Computed values

formula, symmetry, case, expt., theory, remark, formation enthalpy [eV per atom]
tetragonal Pd2SrAs4, I4/mmm, -, -, MACE-MPA-0 (machine-learned potential), -, -0.43
orthorhombic SnIn, Pmmn, -, -, DFT (LDA), doubtful: it includes the strain energy of another functional's geometry, 0.08
orthorhombic Ir2Si, Pnma, -, -, DFT-PBEsol, -, -0.51
tetragonal In2PdIrBa, P4/nmm, -, -, DFT-PBEsol, -, -0.39
tetragonal MoFr2OCl5, I4mm, -, -, r2SCAN+D3(BJ)-ATM, doubtful: it includes the strain energy of another functional's geometry, -1.89
tetragonal Mo3Ta3C4, P4mm, -, -, DFT-PBEsol, -, -0.36
monoclinic Cu3Ag2Co2, C2/m, -, -, MACE-MPA-0 (machine-learned potential), -, 0.22
triclinic ordered InAs0.375Sb0.625, P-1, -, -, PET-OMAD-S (machine-learned potential), -, -0.01
rhombohedral Hf4TeS3H4Br4, R3m, -, -, PET-OMat-S+D3(BJ) (machine-learned potential), -, -1.30
RhPt4Al5, P4/m, -, -, DFT-PBEsol, -, -0.96
tetragonal Bi2Cu2O2SSe, P4mm, "atomically thin sheet, 1L", -, rVV10, -, -0.54
tetragonal Ca4K4As3P, I4mm, -, -, DFT-PBEsol, -, -0.84
rhombohedral Al3RhHf2, R-3m, -, -, hybrid DFT (HSE06), -, -0.78
monoclinic Be2CdSeS2, Cc, -, -, PET-OMAD-S (machine-learned potential), -, -0.82
Ti3TaNb, C2/m, -, -, r2SCAN+D3(BJ)-ATM, doubtful: it includes the strain energy of another functional's geometry, 0.06
monoclinic Mg5SrSe5S, Cm, -, -, hybrid DFT (HSE06), -, -1.52
Ge3N4, P31c, -, Ge3N4 (phase not stated): formation enthalpy -15.7 kcal/mol (298 K), DFT (LDA), doubtful: it includes the strain energy of another functional's geometry, -0.33
monoclinic CrVNbWC3, Pm, -, -, DFT-PBEsol, -, -0.28
HfZrGa2, I41md, -, -, DFT-PBEsol, -, -0.63
orthorhombic Al4CuNi2, Amm2, -, -, r2SCAN+rVV10, doubtful: it includes the strain energy of another functional's geometry, -0.42
monoclinic IrAsTe, P21/c, -, -, SCAN+rVV10, doubtful: it includes the strain energy of another functional's geometry, -0.53
Mg2Cd5S5Se2, Cm, -, -, hybrid DFT (HSE06), doubtful: it includes the strain energy of another functional's geometry, -0.96
trigonal ThFr2I6, P-3m1, -, -, PET-MAD-S 1.6+D3(BJ) (machine-learned potential), -, -1.88
rhombohedral Bi3Zn2Mg2K, R-3m, -, -, PET-OMat-S (machine-learned potential), -, -0.16